Calculated properties

Crystal & Symmetry & Case & Theory & Remark & Result \\
\hline
Cu3NiPt & Imm2 & (1 1 0) facet, 6.3-Å-thick slab & AM05 & doubtful: it includes the strain energy of another functional's geometry & E_surf 2.05 J m⁻² \\
F6TcTl2 & P-3m1 & Tl-site Cd, 1 out of 6 & r2SCAN meta-GGA & doubtful: the average over energy may be far from the value at the Fermi level itself, and can even change the other way & N(E) within ~0.4 eV of EF 0.913 states/eV per atom \\
stannite-type CZTS & - & Sn-site Y, 1 out of 4 & HSE06 hybrid DFT & - & calculated widest DOS gap near the Fermi level EF 1.225 eV; calculated electronic gap between occupied and empty levels 0.000 eV \\
Ga8SSe3Te4 & P1 & - & rVV10 & - & unit-cell edge length a 3.997 Å; b lattice parameter 6.889 Å; c-axis lattice parameter 16.99 Å \\
Mg2Pb3S3Se2 & R-3m & - & AM05 & - & harmonic average of the effective mass of holes over crystal directions 0.242 m_0 \\
AlPtSc & Pnma & (0 0 1) facet, 3.8-Å-thick slab & r2SCAN meta-GGA & - & E_surf 1.57 J m⁻² \\
Zn3GaO4 & I-42m & Al substituting for Ga, 1 in 4 & GGA-PBEsol & - & N(E) within ~0.4 eV of EF 0.105 states/eV per atom \\
Cr3Si-type trimolybdenum silicide & - & Mo-site Pb, 1 out of 24 & SCAN & doubtful: the average over energy may be far from the value at the Fermi level itself, and can even change the other way & N(E) within ~0.4 eV of EF 0.509 states/eV per atom \\